Compound	Space group	System	Method	Remark	Highest phonon wavenumber at q = 0 (without LO–TO splitting) [cm^-1]
CrNi2Ag	P4/mmm	-	MACE-MPA-0 (machine-learned potential)	without LO-TO splitting	259
Ta₅Fe intermetallic	P4/mmm	biaxial ε_∥ = -2.4%, (100) plane	EAM (force field)	without LO-TO splitting	208
MoPt2-type VNi₂	-	biaxial ε_∥ = -1.6%, (001) plane	MEAM (force field)	doubtful: it relaxed to a cell whose proportions differ from the given one's by over 8%; without LO-TO splitting	383
CaAu₂Sn₂ intermetallic	I4/mmm	-	PET-OMat-S (machine-learned potential)	without LO-TO splitting	174
InGa₃VSb₅ (indium gallium vanadium antimonide)	R3m	-	PET-OMat-S (machine-learned potential)	without LO-TO splitting	231
NbIrSi (niobium iridium silicide)	F-43m	-	DFT (r2SCAN)	without LO-TO splitting	286
Ta₂Ag intermetallic	P4/nmm	at the lattice parameters of Ta₂Pd	DFT (r2SCAN)	without LO-TO splitting	192
SnSTe	C2/m	biaxial ε_∥ = +0.8%, (100) plane	rVV10	without LO-TO splitting	249
Co₃Al intermetallic	Fm-3m	-	MACE-MPA-0 (machine-learned potential)	without LO-TO splitting	313
NbIrTiAl intermetallic	F-43m	at the lattice parameters of NbIrCuAl	HISS	without LO-TO splitting	362
Pb3S4	Pbam	-	DFT (r2SCAN)	without LO-TO splitting	262
tetragonal molybdenum digermanide	-	-	HSEsol	without LO-TO splitting	284
Ti₂PtCuAl₄ intermetallic	Amm2	-	PET-MAD-S 1.6 (machine-learned potential)	without LO-TO splitting	426
Zn2Ga2O5	R3m	+3% biaxial strain in the (10-10) plane, other dimensions held	MACE-MPA-0 (machine-learned potential)	without LO-TO splitting	573
Mg3HgS4	Cmmm	+5.4% shear strain between [100] and [010]	hybrid DFT (HSE06)	without LO-TO splitting	320
RuAsTe	P2₁/c	-	PET-MAD-S 1.6 (machine-learned potential)	without LO-TO splitting	259